tetragonal SrLaBi (space group I4/mmm)
functional: r²SCAN+rVV10
log moment slope with log volume: 1.25
hydrostatic bulk modulus: 35.5 GPa

orthorhombic YMgZn10 (space group Pmmm)
functional: DFT (r2SCAN)
interband ε2 (3 eV): 20
interband ε2 (5 eV): 4.5

orthorhombic MgNpO4 (space group Cmmm)
functional: DFT (r2SCAN)
hole mass (along a): 19 m_e
hole mass (along c): 26 m_e
hole mass (along b): 35 m_e

cubic Eu2IrH6 (space group Fm-3m)
functional: DFT (r2SCAN)
sizes of spin moments (with spin-orbit coupling, Eu): 6.77 μB
net spin moment (with spin-orbit coupling): 14.11 μB per formula unit

orthorhombic Ba3H5I (space group Cmcm)
functional: DFT (r2SCAN)
nearest neighbours (Ba–H): 2.60 Å
nearest neighbours (H–H): 2.82 Å
nearest neighbours (Ba–I): 3.62 Å

Y2Cu4AlGe3 (space group P-4m2)
functional: DFT (r2SCAN)
volume: 16.6 Å³/atom

triclinic C23H14Br2O (space group P-1)
functional: r²SCAN+rVV10 shifted to the HSE06 gap
onset of direct absorption at 1 per μm: 3.32 eV
theoretical onset above band gap: 0.03 eV
onset of direct absorption at 10 per μm: 3.77 eV
direct absorption at 589 nm: 0.00 per μm
efficiency of an ideal solar cell 0.5 μm thick by direct absorption: 2.1 %

hexagonal AgZn3Ga3 (space group P63/m)
functional: DFT (r2SCAN)
interband ε2 (0.5 eV): 217
interband ε2 (0.75 eV): 159
interband ε2 (1 eV): 71
interband ε2 (1.25 eV): 56
interband ε2 (1.5 eV): 45
interband ε2 (2 eV): 19